## solid Co(C12H20P)(acac) (C12H20P has SMILES CC(C)(C)c1ccc(C(C)(C)C)[p-]1), molecular crystal, space group P-1, 2 formula units per primitive cell
rev-vdW-DF2 results
mean Co-O bond length: 1.861 angstrom
mean Co-P bond length: 2.338 angstrom
mean Co-C bond length: 2.084 angstrom
closest intermolecular O···H contact: 2.42 angstrom
closest intermolecular C···H contact: 2.78 angstrom
minimum intermolecular H–H distance: 2.22 angstrom

## solid Co(C9H15O2)3 (C9H15O2 has SMILES CCCCC(C(C)=O)=C(C)[O-]), molecular crystal, space group P-1, 2 formula units per primitive cell
rev-vdW-DF2 results
mean Co-O bond length: 1.880 angstrom
closest intermolecular O···H contact: 2.31 angstrom
closest intermolecular C···H contact: 2.64 angstrom
minimum intermolecular H–H distance: 2.17 angstrom